Relaxed structures from a DFT study of these cases:
- an N vacancy with added H near the interface of pseudomorphic Al0.25Ga0.75N on GaN(0001)
- an N vacancy near the interface of pseudomorphic Al0.25Ga0.75N on GaN(0001)

They can include metastable forms and reference structures, such as a clean host or a free molecule. Learned potentials proposed many of the starting structures, and made any amorphous part.

A periodic cell (Al20Ga140HN159, charge -4), relaxed in r2SCAN:
320
Lattice="12.7344 0 0 0 11.0283 0 0 0 25.7721" pbc="T T T"
N -0.001 1.839 0.703
N 3.184 1.837 0.657
N 6.367 1.839 0.707
N 9.55 1.837 0.658
N 1.589 4.594 0.703
N 4.777 4.594 0.705
N 7.956 4.594 0.706
N 11.144 4.594 0.703
N -0.001 7.352 0.657
N 3.183 7.355 0.705
N 6.366 7.353 0.659
N 9.55 7.355 0.706
N 1.593 10.108 0.703
N 4.774 10.107 0.706
N 7.959 10.107 0.709
N 11.14 10.108 0.705
Ga 1.597 0.921 1.333
Ga 4.77 0.921 1.336
Ga 7.964 0.922 1.338
Ga 11.137 0.922 1.335
Ga 0 3.675 1.345
Ga 3.183 3.669 1.333
Ga 6.367 3.675 1.348
Ga 9.551 3.669 1.334
Ga 1.586 6.436 1.333
Ga 4.781 6.437 1.335
Ga 7.953 6.436 1.336
Ga 11.147 6.436 1.333
Ga 0 9.185 1.334
Ga 3.183 9.191 1.348
Ga 6.367 9.184 1.339
Ga 9.551 9.191 1.35
N 1.597 0.921 3.285
N 4.779 0.92 3.288
N 7.965 0.921 3.29
N 11.145 0.921 3.287
N 0.004 3.678 3.293
N 3.19 3.674 3.286
N 6.373 3.676 3.295
N 9.555 3.675 3.287
N 1.595 6.438 3.285
N 4.783 6.437 3.286
N 7.961 6.437 3.288
N 11.147 6.437 3.285
N 0.004 9.193 3.286
N 3.188 9.195 3.296
N 6.372 9.19 3.292
N 9.555 9.194 3.298
Ga 0.004 1.838 3.93
Ga 3.188 1.837 3.932
Ga 6.372 1.839 3.935
Ga 9.556 1.839 3.937
Ga 1.598 4.598 3.927
Ga 4.782 4.599 3.928
Ga 7.964 4.598 3.932
Ga 11.146 4.598 3.928
Ga 0.003 7.358 3.93
Ga 3.19 7.356 3.929
Ga 6.372 7.354 3.94
Ga 9.554 7.355 3.933
Ga 1.594 10.112 3.936
Ga 4.78 10.112 3.937
Ga 7.963 10.112 3.939
Ga 11.148 10.113 3.937
N 0.006 1.84 5.879
N 3.19 1.835 5.879
N 6.374 1.841 5.887
N 9.558 1.839 5.885
N 1.603 4.603 5.875
N 4.788 4.602 5.877
N 7.965 4.602 5.881
N 11.147 4.602 5.877
N 0.003 7.363 5.875
N 3.194 7.362 5.878
N 6.374 7.357 5.89
N 9.554 7.36 5.883
N 1.596 10.114 5.888
N 4.782 10.113 5.889
N 7.965 10.113 5.891
N 11.149 10.115 5.89
Ga 1.596 0.924 6.534
Ga 4.783 0.922 6.534
Ga 7.967 0.923 6.536
Ga 11.152 0.925 6.537
Ga 0.008 3.681 6.516
Ga 3.2 3.675 6.509
Ga 6.377 3.681 6.53
Ga 9.556 3.679 6.522
Ga 1.597 6.448 6.51
Ga 4.78 6.438 6.529
Ga 7.968 6.438 6.533
Ga 11.149 6.442 6.522
Ga 0.005 9.196 6.538
Ga 3.188 9.196 6.536
Ga 6.374 9.195 6.536
Ga 9.559 9.196 6.539
N 3.217 3.668 8.445
N 1.599 6.463 8.447
N 1.598 0.927 8.482
N 4.789 0.92 8.483
N 7.971 0.923 8.487
N 11.159 0.931 8.486
N 0.018 3.689 8.457
N 6.384 3.679 8.48
N 9.556 3.676 8.462
N 4.782 6.44 8.479
N 7.971 6.44 8.483
N 11.151 6.449 8.462
N 0.008 9.198 8.488
N 3.19 9.2 8.488
N 6.377 9.194 8.488
N 9.564 9.199 8.493
Ga 3.192 1.841 9.123
Ga 6.379 1.841 9.13
Ga 9.566 1.847 9.131
Ga 0.014 1.864 9.141
Ga 1.63 4.616 9.055
Ga 4.788 4.598 9.12
Ga 7.978 4.6 9.127
Ga 11.149 4.606 9.101
Ga 0.005 7.354 9.13
Ga 3.186 7.356 9.129
Ga 6.376 7.354 9.126
Ga 9.567 7.355 9.138
Ga 1.595 10.122 9.141
Ga 4.784 10.113 9.133
Ga 7.969 10.115 9.134
Ga 11.157 10.125 9.142
N 1.711 4.647 10.954
N 11.143 4.602 11.007
N 3.195 1.832 11.065
N 6.38 1.836 11.084
N 9.566 1.844 11.076
N 0.019 1.88 11.091
N 4.809 4.6 11.064
N 7.978 4.604 11.074
N 0.001 7.344 11.077
N 3.192 7.361 11.08
N 6.375 7.356 11.075
N 9.562 7.358 11.087
N 1.591 10.121 11.089
N 4.784 10.11 11.085
N 7.966 10.116 11.086
N 11.16 10.13 11.093
Ga 4.78 0.921 11.725
Ga 7.981 0.929 11.729
Ga 11.175 0.955 11.75
Ga 3.215 3.674 11.71
Ga 6.39 3.682 11.713
Ga 9.588 3.691 11.721
Ga 0.139 3.763 11.723
Ga 1.598 6.416 11.724
Ga 4.781 6.432 11.717
Ga 7.97 6.438 11.724
Ga 0.007 9.178 11.733
Ga 3.181 9.192 11.72
Ga 6.375 9.19 11.723
Ga 9.568 9.199 11.721
Ga 1.59 0.942 11.766
Ga 11.149 6.397 11.757
H 12.259 4.435 13.107
N 1.64 0.895 13.703
N 4.765 0.9 13.684
N 8.001 0.936 13.689
N 11.153 0.977 13.696
N 3.303 3.586 13.65
N 9.476 3.633 13.671
N 6.379 3.672 13.656
N 1.522 6.347 13.677
N 4.802 6.441 13.677
N 7.912 6.461 13.685
N 11.115 6.467 13.711
N 0.001 9.124 13.691
N 3.177 9.138 13.665
N 6.37 9.146 13.683
N 9.552 9.218 13.666
Ga 1.473 4.282 14.131
Al 3.192 1.807 14.268
Ga 6.373 1.836 14.286
Al 9.576 1.853 14.284
Ga 4.788 4.582 14.289
Ga 7.95 4.601 14.294
Ga 3.134 7.278 14.281
Al 6.354 7.347 14.279
Al 12.709 7.293 14.276
Ga 9.543 7.368 14.299
Ga 1.585 10.097 14.292
Ga 4.762 10.077 14.289
Ga 7.96 10.115 14.292
Ga 11.169 10.141 14.288
Ga 0.036 2.116 14.364
Ga 11.151 4.459 14.36
N 3.182 1.817 16.175
N 9.543 1.836 16.19
N 1.539 4.548 16.226
N 6.351 7.345 16.178
N 12.716 7.338 16.182
N 3.167 7.363 16.246
N 6.359 1.867 16.253
N 4.796 4.567 16.255
N 7.902 4.575 16.262
N 9.521 7.399 16.265
N 1.62 10.064 16.259
N 4.734 10.074 16.254
N 7.976 10.091 16.257
N 11.101 10.08 16.256
N 0 1.823 16.365
N 11.109 4.602 16.363
Ga 4.76 0.911 16.841
Ga 7.959 0.922 16.847
Ga 3.15 3.661 16.819
Al 6.349 3.669 16.846
Al 12.705 3.663 16.815
Ga 1.565 6.388 16.812
Ga 4.763 6.422 16.841
Al 3.171 9.163 16.836
Ga 6.358 9.175 16.846
Al 9.539 9.192 16.845
Ga 12.727 9.167 16.841
Ga 1.596 0.896 16.855
Ga 11.133 0.908 16.859
Ga 9.519 3.665 16.879
Ga 7.939 6.431 16.851
Ga 11.12 6.447 16.864
N 6.354 3.667 18.742
N 12.721 3.673 18.743
N 3.178 9.175 18.736
N 9.538 9.188 18.743
N 1.631 0.92 18.829
N 4.737 0.927 18.808
N 7.979 0.931 18.814
N 11.088 0.925 18.832
N 3.174 3.626 18.801
N 9.523 3.624 18.842
N 1.546 6.442 18.799
N 4.799 6.443 18.808
N 7.912 6.446 18.817
N 11.161 6.465 18.835
N 6.359 9.143 18.81
N 12.726 9.146 18.811
Al 3.179 1.831 19.404
Ga 6.357 1.837 19.407
Al 9.537 1.827 19.42
Ga 12.728 1.838 19.384
Ga 1.572 4.581 19.39
Ga 4.763 4.581 19.399
Ga 7.936 4.586 19.416
Ga 11.137 4.589 19.392
Ga 3.168 7.343 19.397
Al 6.354 7.344 19.406
Al 12.729 7.346 19.404
Ga 9.537 7.358 19.413
Ga 1.592 10.094 19.406
Ga 4.759 10.096 19.402
Ga 7.954 10.101 19.407
Ga 11.129 10.098 19.41
N 3.181 1.834 21.296
N 9.54 1.83 21.309
N 6.358 7.348 21.296
N 12.731 7.347 21.298
N 6.36 1.871 21.369
N 12.728 1.87 21.361
N 1.553 4.57 21.362
N 4.801 4.571 21.364
N 7.913 4.574 21.376
N 11.166 4.572 21.365
N 3.176 7.384 21.363
N 9.539 7.388 21.375
N 1.62 10.081 21.37
N 4.735 10.084 21.365
N 7.984 10.085 21.37
N 11.103 10.081 21.373
Ga 1.591 0.918 21.959
Ga 4.761 0.917 21.967
Ga 7.957 0.918 21.973
Ga 11.133 0.918 21.964
Ga 3.175 3.664 21.963
Al 6.357 3.671 21.97
Ga 9.544 3.665 21.965
Al 12.727 3.67 21.957
Ga 1.579 6.429 21.963
Ga 4.773 6.431 21.964
Ga 7.943 6.434 21.971
Ga 11.143 6.432 21.962
Al 3.177 9.182 21.966
Ga 6.359 9.178 21.967
Al 9.543 9.186 21.972
Ga 12.729 9.175 21.968
N 1.625 0.936 23.919
N 4.737 0.935 23.924
N 7.99 0.936 23.928
N 11.104 0.937 23.923
N 3.18 3.632 23.922
N 9.546 3.633 23.924
N 6.362 3.672 23.861
N 12.731 3.673 23.854
N 1.553 6.45 23.922
N 4.807 6.45 23.922
N 7.919 6.452 23.927
N 11.174 6.452 23.922
N 6.364 9.146 23.924
N 12.731 9.146 23.925
N 3.181 9.186 23.858
N 9.546 9.189 23.863
Al 3.18 1.835 24.533
Ga 6.363 1.84 24.53
Al 9.548 1.835 24.535
Ga 12.732 1.84 24.523
Ga 1.583 4.589 24.524
Ga 4.775 4.59 24.527
Ga 7.951 4.59 24.528
Ga 11.144 4.59 24.524
Al 6.363 7.35 24.537
Al 12.731 7.349 24.534
Ga 3.18 7.353 24.527
Ga 9.548 7.354 24.528
Ga 1.593 10.105 24.525
Ga 4.768 10.103 24.529
Ga 7.959 10.104 24.531
Ga 11.136 10.105 24.528

A periodic cell (Al20Ga140HN159, charge -3, net moment 1 μB), relaxed in r2SCAN:
320
Lattice="12.7344 0 0 0 11.0283 0 0 0 25.7721" pbc="T T T"
N 3.179 1.841 0.658
N 6.362 1.843 0.705
N 9.546 1.841 0.656
N 12.73 1.843 0.702
N 1.585 4.596 0.703
N 4.772 4.597 0.704
N 7.953 4.596 0.703
N 11.14 4.597 0.703
N 3.179 7.357 0.705
N 6.363 7.355 0.657
N 9.546 7.357 0.703
N 12.73 7.355 0.657
N 1.589 10.111 0.705
N 4.769 10.111 0.707
N 7.956 10.111 0.704
N 11.136 10.111 0.702
Ga 1.592 0.925 1.336
Ga 4.764 0.925 1.337
Ga 7.96 0.925 1.334
Ga 11.133 0.925 1.333
Ga 3.178 3.672 1.335
Ga 6.362 3.679 1.347
Ga 9.546 3.672 1.334
Ga 12.73 3.679 1.346
Ga 1.582 6.439 1.335
Ga 4.775 6.439 1.335
Ga 7.949 6.439 1.333
Ga 11.143 6.439 1.334
Ga 3.178 9.193 1.349
Ga 6.362 9.187 1.335
Ga 9.547 9.194 1.346
Ga 12.729 9.188 1.335
N 1.585 0.928 3.289
N 4.763 0.927 3.29
N 7.952 0.927 3.287
N 11.133 0.927 3.286
N 3.173 3.68 3.289
N 6.356 3.683 3.296
N 9.541 3.68 3.287
N 12.726 3.682 3.295
N 1.582 6.44 3.287
N 4.767 6.441 3.289
N 7.948 6.441 3.286
N 11.136 6.442 3.287
N 3.174 9.197 3.299
N 6.358 9.195 3.288
N 9.543 9.199 3.295
N 12.726 9.196 3.289
Ga 3.172 1.846 3.941
Ga 6.357 1.844 3.932
Ga 9.543 1.843 3.934
Ga 12.725 1.844 3.933
Ga 1.583 4.603 3.933
Ga 4.762 4.602 3.933
Ga 7.949 4.603 3.928
Ga 11.132 4.603 3.93
Ga 3.173 7.358 3.934
Ga 6.357 7.359 3.934
Ga 9.541 7.36 3.928
Ga 12.727 7.36 3.934
Ga 1.581 10.119 3.937
Ga 4.766 10.117 3.934
Ga 7.949 10.117 3.931
Ga 11.135 10.119 3.934
N 3.164 1.85 5.894
N 6.35 1.847 5.885
N 9.538 1.844 5.885
N 12.719 1.85 5.885
N 1.575 4.606 5.884
N 4.755 4.605 5.887
N 7.94 4.607 5.879
N 11.126 4.607 5.881
N 3.167 7.363 5.888
N 6.35 7.363 5.885
N 9.534 7.366 5.879
N 12.724 7.365 5.884
N 1.577 10.126 5.891
N 4.76 10.121 5.888
N 7.943 10.12 5.884
N 11.13 10.124 5.888
Ga 1.57 0.935 6.544
Ga 4.757 0.931 6.531
Ga 7.943 0.929 6.526
Ga 11.133 0.934 6.539
Ga 3.162 3.689 6.538
Ga 6.348 3.687 6.525
Ga 9.531 3.685 6.516
Ga 12.718 3.687 6.529
Ga 1.576 6.441 6.533
Ga 4.758 6.444 6.527
Ga 7.944 6.445 6.521
Ga 11.128 6.449 6.516
Ga 3.167 9.202 6.532
Ga 6.352 9.202 6.527
Ga 9.537 9.205 6.525
Ga 12.721 9.203 6.53
N 1.561 0.944 8.501
N 4.753 0.933 8.485
N 7.939 0.931 8.478
N 11.137 0.941 8.494
N 3.154 3.691 8.491
N 6.341 3.688 8.478
N 9.52 3.684 8.46
N 12.709 3.696 8.477
N 1.574 6.44 8.485
N 4.757 6.447 8.479
N 7.941 6.448 8.472
N 11.125 6.46 8.459
N 3.163 9.206 8.487
N 6.35 9.204 8.48
N 9.536 9.211 8.479
N 12.719 9.206 8.481
Ga 6.347 1.85 9.121
Ga 3.16 1.853 9.132
Ga 9.534 1.851 9.116
Ga 4.748 4.609 9.122
Ga 7.937 4.608 9.109
Ga 11.109 4.618 9.093
Ga 3.163 7.362 9.124
Ga 6.349 7.364 9.115
Ga 9.534 7.368 9.111
Ga 12.718 7.366 9.117
Ga 1.57 10.131 9.13
Ga 4.758 10.123 9.123
Ga 7.941 10.124 9.12
Ga 11.131 10.129 9.126
Ga 12.713 1.883 9.176
Ga 1.554 4.603 9.155
N 11.048 4.65 11.003
N 6.346 1.846 11.076
N 9.531 1.844 11.063
N 3.16 1.851 11.083
N 12.706 1.914 11.144
N 1.542 4.601 11.109
N 4.746 4.611 11.072
N 7.919 4.612 11.057
N 3.167 7.364 11.077
N 6.348 7.366 11.067
N 9.521 7.378 11.061
N 12.72 7.365 11.065
N 1.569 10.133 11.082
N 4.762 10.125 11.078
N 7.938 10.125 11.074
N 11.132 10.127 11.078
Ga 1.557 0.95 11.739
Ga 4.751 0.935 11.721
Ga 7.944 0.933 11.714
Ga 11.132 0.942 11.731
Ga 3.15 3.692 11.724
Ga 6.34 3.689 11.701
Ga 9.512 3.688 11.691
Ga 1.573 6.438 11.725
Ga 4.76 6.446 11.713
Ga 7.941 6.445 11.703
Ga 11.114 6.457 11.7
Ga 3.165 9.206 11.704
Ga 6.352 9.2 11.713
Ga 9.535 9.207 11.702
Ga 12.72 9.196 11.718
Ga 12.594 3.798 11.912
N 9.504 3.62 13.641
N 6.379 3.677 13.646
N 9.53 9.168 13.649
N 1.623 0.895 13.688
N 4.737 0.943 13.682
N 7.978 0.928 13.675
N 11.075 0.872 13.682
N 3.256 3.647 13.673
N 7.92 6.448 13.665
N 1.595 6.489 13.682
N 4.819 6.458 13.675
N 11.164 6.458 13.653
N 12.732 9.138 13.678
N 3.198 9.196 13.651
N 6.363 9.157 13.676
Ga 11.283 4.461 14.059
Al 3.162 1.847 14.279
Ga 6.364 1.843 14.281
Al 9.55 1.832 14.262
Ga 12.694 1.791 14.349
H 0.791 3.22 14.344
Ga 1.653 4.617 14.299
Ga 4.808 4.601 14.287
Ga 7.972 4.592 14.274
Ga 9.555 7.324 14.274
Al 12.732 7.328 14.264
Ga 3.206 7.369 14.293
Al 6.375 7.355 14.271
Ga 1.593 10.088 14.289
Ga 4.776 10.12 14.287
Ga 7.959 10.105 14.285
Ga 11.127 10.067 14.289
N 11.24 4.532 16.133
N 3.186 1.834 16.179
N 9.558 1.817 16.162
N 6.375 1.869 16.244
N 7.954 4.566 16.238
N 0.018 7.34 16.163
N 6.382 7.347 16.169
N 9.565 7.362 16.238
N 4.754 10.09 16.25
N 7.999 10.079 16.247
N 12.731 1.8 16.331
N 1.612 4.602 16.295
N 4.836 4.574 16.251
N 3.209 7.389 16.254
N 1.635 10.067 16.253
N 11.111 10.06 16.251
Ga 4.775 0.922 16.843
Ga 7.973 0.915 16.838
Al 0.04 3.646 16.806
Al 6.394 3.67 16.838
Ga 9.605 3.662 16.785
Ga 4.798 6.43 16.847
Ga 7.968 6.422 16.836
Ga 11.174 6.384 16.784
Ga 0.005 9.164 16.843
Al 3.198 9.184 16.847
Ga 6.376 9.177 16.843
Al 9.557 9.162 16.837
Ga 1.612 0.893 16.862
Ga 11.127 0.886 16.864
Ga 3.21 3.667 16.854
Ga 1.606 6.444 16.856
N 0.016 3.666 18.718
N 6.384 3.668 18.732
N 3.196 9.184 18.74
N 9.556 9.174 18.732
N 1.644 0.922 18.823
N 4.754 0.932 18.805
N 8 0.929 18.8
N 11.106 0.918 18.822
N 3.205 3.627 18.816
N 9.574 3.63 18.768
N 4.822 6.445 18.808
N 7.935 6.442 18.797
N 11.189 6.431 18.768
N 1.572 6.455 18.817
N 0.007 9.141 18.805
N 6.376 9.144 18.804
Ga 0.008 1.834 19.389
Al 3.196 1.829 19.411
Ga 6.378 1.837 19.402
Al 9.557 1.835 19.395
Ga 1.598 4.585 19.392
Ga 4.798 4.585 19.406
Ga 7.977 4.58 19.387
Ga 11.166 4.578 19.387
Al 0.003 7.339 19.394
Al 6.38 7.344 19.402
Ga 9.568 7.339 19.387
Ga 3.197 7.353 19.41
Ga 1.605 10.092 19.41
Ga 4.78 10.1 19.406
Ga 7.975 10.097 19.401
Ga 11.141 10.089 19.408
N 3.191 1.832 21.299
N 9.553 1.837 21.286
N 0.001 7.345 21.286
N 6.375 7.348 21.291
N 0.005 1.871 21.356
N 6.373 1.871 21.362
N 1.565 4.57 21.357
N 4.818 4.572 21.365
N 7.936 4.569 21.352
N 11.183 4.569 21.352
N 3.191 7.386 21.368
N 9.559 7.382 21.352
N 1.629 10.081 21.369
N 4.748 10.085 21.365
N 7.998 10.085 21.361
N 11.113 10.082 21.366
Ga 1.601 0.918 21.963
Ga 4.775 0.919 21.969
Ga 7.972 0.919 21.963
Ga 11.14 0.919 21.958
Al 0.006 3.67 21.959
Ga 3.189 3.665 21.964
Al 6.376 3.672 21.963
Ga 9.559 3.665 21.962
Ga 1.588 6.431 21.961
Ga 4.79 6.433 21.967
Ga 7.96 6.43 21.959
Ga 11.154 6.428 21.961
Ga 0.003 9.173 21.966
Al 3.189 9.185 21.97
Ga 6.373 9.178 21.966
Al 9.555 9.181 21.963
N 1.628 0.938 23.92
N 4.742 0.938 23.924
N 7.996 0.938 23.919
N 11.107 0.938 23.916
N 3.185 3.634 23.92
N 9.553 3.634 23.918
N 0.001 3.674 23.852
N 6.37 3.675 23.855
N 1.557 6.452 23.918
N 4.813 6.452 23.922
N 7.925 6.451 23.916
N 11.179 6.451 23.918
N 0.001 9.146 23.921
N 6.369 9.148 23.921
N 3.185 9.189 23.86
N 9.551 9.186 23.854
Ga 0 1.841 24.524
Al 3.183 1.837 24.534
Ga 6.369 1.842 24.527
Al 9.552 1.837 24.532
Ga 1.588 4.592 24.525
Ga 4.781 4.591 24.526
Ga 7.957 4.591 24.526
Ga 11.148 4.591 24.525
Al 0 7.35 24.534
Ga 3.184 7.355 24.527
Al 6.369 7.351 24.534
Ga 9.552 7.354 24.525
Ga 1.596 10.106 24.527
Ga 4.772 10.106 24.529
Ga 7.964 10.105 24.526
Ga 11.138 10.106 24.524

A periodic cell (Al20Ga140HN159), relaxed in r2SCAN:
320
Lattice="12.7344 0 0 0 11.0283 0 0 0 25.7721" pbc="T T T"
N 3.182 1.833 0.664
N 6.366 1.835 0.71
N 9.549 1.833 0.664
N 12.733 1.835 0.709
N 1.589 4.589 0.709
N 4.776 4.589 0.71
N 7.956 4.589 0.711
N 11.143 4.589 0.709
N -0.001 7.347 0.663
N 3.182 7.348 0.71
N 6.366 7.347 0.667
N 9.549 7.348 0.71
N 1.592 10.103 0.71
N 4.772 10.103 0.709
N 7.959 10.103 0.709
N 11.139 10.103 0.71
Ga 1.596 0.916 1.335
Ga 4.769 0.916 1.335
Ga 7.963 0.916 1.335
Ga 11.136 0.916 1.335
Ga 3.182 3.665 1.335
Ga 6.366 3.671 1.349
Ga 9.549 3.665 1.335
Ga 12.733 3.671 1.347
Ga 1.585 6.43 1.336
Ga 4.779 6.43 1.338
Ga 7.953 6.43 1.338
Ga 11.147 6.43 1.335
Ga 3.183 9.184 1.347
Ga 6.366 9.179 1.336
Ga 9.549 9.184 1.347
Ga 12.733 9.177 1.335
N 1.593 0.908 3.29
N 4.773 0.909 3.29
N 7.959 0.909 3.29
N 11.138 0.908 3.29
N 3.183 3.664 3.29
N 6.366 3.666 3.3
N 9.549 3.664 3.29
N 12.733 3.665 3.298
N 1.588 6.422 3.291
N 4.776 6.422 3.294
N 7.956 6.422 3.294
N 11.143 6.422 3.291
N 3.184 9.176 3.298
N 6.366 9.176 3.291
N 9.548 9.176 3.298
N 12.733 9.173 3.289
Ga -0.001 1.825 3.926
Ga 3.184 1.828 3.931
Ga 6.366 1.826 3.93
Ga 9.548 1.828 3.931
Ga 1.591 4.583 3.93
Ga 4.773 4.583 3.933
Ga 7.959 4.583 3.933
Ga 11.14 4.583 3.93
Ga -0.001 7.337 3.936
Ga 3.181 7.337 3.932
Ga 6.366 7.34 3.934
Ga 9.551 7.337 3.932
Ga 1.59 10.095 3.924
Ga 4.775 10.098 3.928
Ga 7.957 10.098 3.928
Ga 11.142 10.095 3.924
N -0.001 1.817 5.88
N 3.186 1.825 5.883
N 6.366 1.822 5.885
N 9.547 1.825 5.883
N 1.59 4.576 5.884
N 4.772 4.577 5.89
N 7.96 4.577 5.89
N 11.142 4.576 5.884
N -0.001 7.328 5.891
N 3.18 7.329 5.888
N 6.366 7.335 5.888
N 9.552 7.33 5.888
N 1.591 10.086 5.877
N 4.775 10.093 5.883
N 7.958 10.093 5.883
N 11.141 10.086 5.877
Ga 1.596 0.896 6.507
Ga 4.775 0.903 6.52
Ga 7.957 0.903 6.52
Ga 11.136 0.896 6.507
Ga -0.001 3.656 6.521
Ga 3.178 3.661 6.531
Ga 6.366 3.66 6.526
Ga 9.554 3.661 6.53
Ga 1.59 6.408 6.534
Ga 4.774 6.414 6.525
Ga 7.958 6.414 6.525
Ga 11.142 6.408 6.533
Ga -0.001 9.169 6.516
Ga 3.183 9.169 6.519
Ga 6.366 9.174 6.521
Ga 9.549 9.169 6.519
N 1.605 0.886 8.453
N 4.776 0.9 8.474
N 7.956 0.9 8.474
N 11.127 0.885 8.453
N 12.733 3.641 8.473
N 3.172 3.66 8.49
N 6.366 3.659 8.485
N 9.559 3.66 8.489
N 1.588 6.396 8.493
N 4.776 6.41 8.48
N 7.956 6.41 8.48
N 11.144 6.396 8.492
N -0.001 9.162 8.469
N 3.187 9.162 8.474
N 6.366 9.171 8.476
N 9.545 9.161 8.473
Ga 3.182 1.818 9.107
Ga 6.366 1.818 9.113
Ga 9.55 1.818 9.107
Ga 12.733 1.789 9.072
Ga 4.768 4.575 9.121
Ga 7.964 4.575 9.121
Ga -0.001 7.327 9.116
Ga 3.182 7.324 9.115
Ga 6.366 7.333 9.113
Ga 9.551 7.324 9.114
Ga 1.592 10.081 9.101
Ga 4.775 10.09 9.111
Ga 7.958 10.09 9.11
Ga 11.14 10.081 9.101
Ga 1.568 4.556 9.153
Ga 11.163 4.556 9.152
N 12.733 1.715 10.985
N 3.184 1.824 11.061
N 6.366 1.822 11.069
N 9.548 1.824 11.06
N 1.543 4.541 11.128
N 11.187 4.541 11.126
N 4.763 4.576 11.082
N 7.968 4.576 11.082
N -0.001 7.327 11.069
N 3.182 7.319 11.069
N 6.366 7.337 11.068
N 9.551 7.319 11.069
N 1.597 10.064 11.053
N 4.777 10.097 11.067
N 7.956 10.096 11.067
N 11.135 10.063 11.053
Ga 1.602 0.872 11.677
Ga 4.771 0.909 11.705
Ga 7.96 0.909 11.705
Ga 11.129 0.871 11.677
Ga 3.16 3.659 11.715
Ga 6.365 3.661 11.695
Ga 9.57 3.659 11.715
Ga 1.583 6.403 11.707
Ga 4.776 6.418 11.71
Ga 7.956 6.418 11.71
Ga 11.149 6.402 11.706
Ga -0.001 9.166 11.7
Ga 3.187 9.165 11.691
Ga 6.366 9.178 11.706
Ga 9.545 9.164 11.691
Ga 12.73 3.473 11.851
N 1.644 0.911 13.635
N 11.085 0.907 13.635
N 6.366 3.684 13.646
N 3.196 9.211 13.639
N 9.535 9.208 13.639
N 4.743 0.961 13.666
N 7.988 0.96 13.666
N 3.137 3.666 13.688
N 9.594 3.665 13.687
N 1.592 6.523 13.664
N 4.81 6.457 13.673
N 7.922 6.456 13.673
N 11.143 6.519 13.663
N 6.366 9.167 13.668
N 12.733 9.161 13.661
Ga 12.73 1.935 14.048
Al 3.164 1.843 14.266
Ga 6.366 1.848 14.288
Al 9.566 1.842 14.265
H 0.004 4.63 14.295
Ga 4.778 4.606 14.292
Ga 7.954 4.605 14.292
Al 0 7.374 14.275
Ga 3.212 7.398 14.288
Al 6.366 7.364 14.274
Ga 9.521 7.394 14.288
Ga 1.589 10.116 14.275
Ga 4.777 10.133 14.28
Ga 7.955 10.131 14.28
Ga 11.142 10.113 14.275
Ga 1.672 4.74 14.382
Ga 11.065 4.735 14.378
N 12.733 1.945 16.118
N 3.186 1.857 16.16
N 6.366 1.889 16.244
N 9.546 1.857 16.159
N 4.81 4.594 16.245
N 7.923 4.593 16.245
N -0.001 7.366 16.171
N 3.188 7.414 16.247
N 6.366 7.367 16.168
N 9.545 7.413 16.246
N 1.619 10.114 16.234
N 4.745 10.11 16.238
N 7.987 10.109 16.238
N 11.113 10.113 16.234
N 1.597 4.612 16.302
N 11.138 4.61 16.298
Ga 4.766 0.937 16.844
Ga 7.966 0.937 16.844
Ga 1.572 0.963 16.794
Ga 11.159 0.963 16.794
Al 0 3.706 16.825
Al 6.366 3.69 16.847
Al 3.182 9.219 16.842
Ga 6.366 9.2 16.845
Al 9.55 9.218 16.842
Ga 12.733 9.207 16.841
Ga 3.203 3.674 16.869
Ga 9.53 3.674 16.868
Ga 1.591 6.48 16.876
Ga 4.782 6.455 16.852
Ga 7.95 6.454 16.852
Ga 11.142 6.479 16.875
N 6.366 3.69 18.737
N 12.733 3.692 18.721
N 3.182 9.208 18.733
N 9.549 9.208 18.733
N 1.615 0.96 18.769
N 4.74 0.951 18.801
N 7.991 0.951 18.801
N 11.116 0.96 18.769
N 3.188 3.649 18.817
N 9.543 3.649 18.816
N 1.558 6.474 18.821
N 4.807 6.466 18.807
N 7.925 6.465 18.807
N 11.174 6.474 18.82
N 6.366 9.165 18.802
N 12.733 9.168 18.799
Al 3.177 1.846 19.401
Al 9.555 1.846 19.4
Ga 6.366 1.856 19.408
Ga 12.733 1.861 19.398
Ga 1.585 4.604 19.406
Ga 4.783 4.605 19.417
Ga 7.949 4.605 19.417
Ga 11.147 4.604 19.406
Ga 3.186 7.379 19.416
Al 6.366 7.365 19.41
Ga 9.546 7.378 19.416
Al 12.733 7.374 19.419
Ga 1.594 10.13 19.395
Ga 4.769 10.12 19.408
Ga 7.962 10.12 19.408
Ga 11.138 10.13 19.395
N 3.18 1.843 21.291
N 9.552 1.843 21.29
N 6.366 7.36 21.298
N 12.733 7.363 21.303
N 6.366 1.884 21.365
N 12.733 1.885 21.358
N 1.557 4.584 21.363
N 4.808 4.584 21.371
N 7.924 4.584 21.371
N 11.175 4.584 21.363
N 3.184 7.4 21.37
N 9.548 7.4 21.37
N 1.623 10.102 21.356
N 4.742 10.098 21.365
N 7.99 10.098 21.365
N 11.108 10.102 21.356
Ga 1.595 0.93 21.968
Ga 4.766 0.93 21.969
Ga 7.965 0.93 21.969
Ga 11.136 0.93 21.968
Ga 3.181 3.674 21.968
Al 6.366 3.682 21.975
Ga 9.551 3.674 21.968
Al 12.733 3.683 21.969
Ga 1.584 6.444 21.971
Ga 4.781 6.445 21.975
Ga 7.95 6.445 21.974
Ga 11.147 6.444 21.971
Al 3.181 9.2 21.97
Ga 6.366 9.19 21.972
Al 9.55 9.2 21.97
Ga 12.733 9.196 21.968
N 1.624 0.941 23.924
N 4.739 0.941 23.925
N 7.993 0.941 23.925
N 11.107 0.941 23.924
N 3.182 3.636 23.924
N 9.549 3.636 23.924
N 6.366 3.677 23.866
N 12.733 3.677 23.861
N 1.556 6.454 23.926
N 4.809 6.455 23.929
N 7.923 6.455 23.929
N 11.175 6.454 23.926
N 3.181 9.193 23.862
N 6.366 9.151 23.927
N 9.55 9.193 23.862
N 12.733 9.153 23.924
Al 3.182 1.839 24.538
Ga 6.366 1.843 24.53
Al 9.55 1.839 24.538
Ga 12.733 1.844 24.53
Ga 1.587 4.593 24.529
Ga 4.777 4.593 24.531
Ga 7.954 4.593 24.531
Ga 11.145 4.593 24.529
Ga 3.182 7.358 24.53
Al 6.366 7.353 24.541
Ga 9.55 7.358 24.53
Al 12.733 7.353 24.537
Ga 1.594 10.109 24.53
Ga 4.77 10.108 24.53
Ga 7.962 10.108 24.529
Ga 11.138 10.109 24.53
